r2SCAN meta-GGA gives an added Hf atom in a-Si<sub>3</sub>N<sub>4</sub> (q = +4, E<sub>F</sub> = E<sub>g</sub>/2 above the VBM, average of the lowest-energy sites of all cells) (remark: not checked against measurements; a learned potential made the glass; the guest binds to a flaw of the glass in some cells) a solution energy (against bulk Hf) of 2.54 eV and a solution energy (against a free Hf atom) of -3.83 eV. PBEsol on r²SCAN geometries predicts that molybdenum on the ruthenium site (MoRu) in RuSi (space group Pm-3m, No. 221) (remark: not checked against measurements; may not be converged with the cell's size) has a solution energy (against bulk Mo and bulk Ru) of 0.68 eV. r2SCAN meta-GGA gives Sb on Al's site in V2AlC (space group P63/mmc) (remark: not checked against measurements) a solution energy (against bulk Sb and bulk Al) of 0.83 eV. RPBE on r²SCAN geometries gives iron on the nitrogen site (FeN) in NTi<sub>2</sub> (space group P4<sub>2</sub>/mnm, No. 136) (remark: not checked against measurements) a solution energy (against bulk Fe and N2) of 5.54 eV. RPBE on r²SCAN geometries gives In on Si's site in Ti5Si3 (space group P63/mcm) (rich limits set by the pure elements or spontaneous vacancies, ignoring other compounds) (remark: not checked against measurements) a solution energy (Ti-rich, In from bulk In) of 0.35 eV and a solution energy (Si-rich, In from bulk In) of 2.35 eV. optB86b-vdW on r²SCAN geometries predicts that molybdenum on the silicon site (MoSi) in C<sub>2</sub>SiTi<sub>3</sub> (space group P6<sub>3</sub>/mmc, No. 194) (remark: not checked against measurements) has a solution energy (against bulk Mo and bulk Si) of 1.83 eV. r2SCAN meta-GGA predicts that vanadium on the titanium site in CTi (space group Fm-3m, No. 225) (chemical-potential range limited by precipitation of the pure elements or by vacancies forming spontaneously, without other compounds as competing phases) (remark: not checked against measurements) has a solution energy (Ti-rich, V from bulk V) of -0.52 eV and a solution energy (C-rich, V from bulk V) of -1.32 eV. r2SCAN meta-GGA gives an interstitial Y atom in a-SiO<sub>2</sub> with an OH:Si ratio of 1:6 (q = +2, E<sub>F</sub> = E<sub>g</sub>/2 above the VBM, average of the lowest-energy sites of all cells) (remark: not checked against measurements; the glass is a bond-switching model) a solution energy (against bulk Y) of -0.90 eV and a solution energy (against a free Y atom) of -5.01 eV. r2SCAN meta-GGA predicts that zirconium on the silicon site (ZrSi) in IrSi (space group Pnma, No. 62) (remark: not checked against measurements) has a solution energy (against bulk Zr and bulk Si) of 0.81 eV. r2SCAN meta-GGA predicts that the rhenium interstitial (Re<sub>i</sub>) in CZr (space group Fm-3m, No. 225) (remark: not checked against measurements) has a solution energy (against bulk Re) of 8.63 eV. PBEsol on rescaled r²SCAN geometries predicts that the bromine interstitial (Br<sub>i</sub>) in NTa (space group P-62m, No. 189) (ground-state site, kick-out geometry with Br on the N site, Br neighbors: 5 Ta and 4 N, matrix N shifted off-lattice, Br source gas: Br<sub>2</sub>) (remark: not checked against measurements; the small cell strains the interstitial, raising its energy) has a solution energy (without zero-point energy) of 8.64 eV and a solution energy (with zero-point energy from r2SCAN) of 8.68 eV. RPBE on rescaled r²SCAN geometries predicts that N trapped at a vacancy of Ta in CTa<sub>2</sub> (space group P-3m1, No. 164) (N in V_Ta (5 Ta, 1 C nearby), displaced host C, solution energy with vacancy formation, N from NH<sub>3</sub>, H<sub>2</sub> released, μ_Ta = elemental Ta) (remark: not checked against measurements) has a solution energy (without zero-point energy) of 4.05 eV and a solution energy (with zero-point energy from r2SCAN) of 3.65 eV. PBEsol on rescaled r²SCAN geometries gives B trapped at a vacancy of Nb in NbAl3 (space group I4/mmm) (B next to 4 Al and 1 Nb, including the vacancy's formation, B taken from B2H6 with release of H2, removed Nb referred to the pure element) (remark: not checked against measurements; a site further from the vacancy may bind it more) a solution energy (without zero-point energy) of 4.38 eV and a solution energy (with zero-point energy from r2SCAN) of 4.04 eV. optB86b-vdW on r²SCAN geometries predicts that hafnium on the silicon site (HfSi) in Mo<sub>3</sub>Si (space group Pm-3n, No. 223) (remark: not checked against measurements) has a solution energy (against bulk Hf and bulk Si) of 2.06 eV. r2SCAN meta-GGA gives an interstitial Ag atom in amorphous hydrogenated silicon nitride, a-SiN:H, containing 20 at.% H (q = -1, E<sub>F</sub> = E<sub>g</sub>/2 above the VBM, average of the lowest-energy sites of all cells) (remark: not checked against measurements; the glass is a bond-switching model) a solution energy (against bulk Ag) of 1.83 eV and a solution energy (against a free Ag atom) of -1.05 eV. RPBE on rescaled r²SCAN geometries gives S trapped at a vacancy of Mo in MoN (space group Pnma, No. 62) (S in V_Mo (5 Mo, 4 N nearby), displaced host N, solution energy with vacancy formation, μ_S from S<sub>2</sub>(g), μ_Mo = elemental Mo) (remark: not checked against measurements; the defect's cell may have distorted, which slightly raises its energy) a solution energy (without zero-point energy) of 2.99 eV and a solution energy (with zero-point energy from r2SCAN) of 3.04 eV.